AlBN₂(112̄0) surface [R3m, No. 160], film 4.3 angstroms in thickness
functional: rev-vdW-DF2
remark: doubtful: it includes the strain energy of another functional's geometry
γ_surf: 1.94 J/m^2